Calculated properties

We ran r2SCAN on YFeS$_2$ [I4$_1$22] and found that its enthalpy of formation is -1.5 eV atom⁻¹.
When ScOF (scandium oxyfluoride) [I4$_1$md] is calculated with HSE06, the enthalpy of formation is -3.8 eV atom⁻¹.
When Rb$_2$Ag$_2$ZrS$_4$ [C222] is calculated with r²SCAN+rVV10, the enthalpy of formation is -1.2 eV atom⁻¹.
We ran r2SCAN on Cs$_2$CuF$_6$ [I4/mmm] and found that its enthalpy of formation is -2.2 eV atom⁻¹.